Q: What does r²SCAN with HSE06 band edges give for F on the O site (FO) in baddeleyite (ZrO2) (4e site, x = 0.43, y = 0.17, z = 0.66, in the growth limit that most favours the defect) (remark: further charges may be stable)?
A: The formation energy (EF = Eg/2) is -1.70 eV.

Q: What does r²SCAN with HSE06 band edges give for an Al-on-C antisite defect (AlC) in hexagonal ScAl3C3 [P63/mmc, no. 194] (Wyckoff 4f, x = 1/3, y = 2/3, z = 0.09, chemical potentials most favourable to this defect) (remark: further charges may be stable)?
A: The formation energy (EF = Eg/2) is 4.51 eV.

Task: estimate the r²SCAN+rVV10 with HSE06 band edges result for Eu on the Bi site (EuBi) in orthorhombic Ba2BiInS5 [Cmc21, no. 36] (in the growth environment that most promotes this defect).
Answer: formation energy (EF = Eg/2) 0.16 eV

Q: What does r²SCAN with HSE06 band edges give for Pb on the Bi site (PbBi) in monoclinic Cs5BiMo4O16 [C2/c, no. 15] (in the growth environment that most promotes this defect) (remark: further charges may be stable)?
A: The formation energy (EF = Eg/2) is 0.05 eV.

Q: What does r²SCAN with HSE06 band edges give for N on the S site (NS) in monoclinic Ag2ZnSiS4 [Pc, no. 7] (2a (0.61, 0.13, 0.01), allowed μi giving the lowest defect ΔHf) (remark: further charges may be stable)?
A: The formation energy (EF = Eg/2) is 2.25 eV.

Q: What does r²SCAN+rVV10 with HSE06 band edges give for Cr on the Zn site (CrZn) in cubic ZnTe (in the growth environment that most promotes this defect) (remark: further charges may be stable)?
A: The formation energy (EF = Eg/2) is 0.91 eV.

Task: estimate the r²SCAN with HSE06 band edges result for N on the S site (NS) in orthorhombic CaIn2S4 [Cccm, no. 66] (8l site at (0.21, 0.93, 0), under the defect's most favorable growth conditions) (remark: further charges may be stable).
Answer: formation energy (EF = Eg/2) 3.07 eV

Q: What does r²SCAN with HSE06 band edges give for Li on the Zn site (LiZn) in stannite Cu2ZnGeS4 [I-42m, no. 121] (in the growth environment that most promotes this defect)?
A: The formation energy (EF = Eg/2) is 0.06 eV.